DFT results

Within r²SCAN, Mn3Al2Ge in Cmmm is found to have a formation enthalpy of -0.2 eV/atom.
monoclinic AlNbO4 was studied in r2SCANh, where its formation enthalpy equals -3.1 eV/atom.
Ba1 In1 Sn1 in P63/mmc was studied in r²SCAN, where its formation enthalpy equals -0.7 eV/atom.
ordered Cd0.75Zn0.25O in Pmn21 was studied in r²SCAN, where its formation enthalpy equals -1.3 eV/atom.
ordered HfSe0.5S2.5 in Pm was studied in r2SCAN+rVV10, where its formation enthalpy equals -1.4 eV/atom.
Fe13Ge2 in P-1 was studied in r²SCAN, where its formation enthalpy equals 0.0 eV/atom.
Within r²SCAN, Ge2 Sc7 Te2 in Imm2 is found to have a formation enthalpy of -0.9 eV/atom.
Within r²SCAN, Sr3BiN in Pm-3m is found to have a formation enthalpy of -1.1 eV/atom.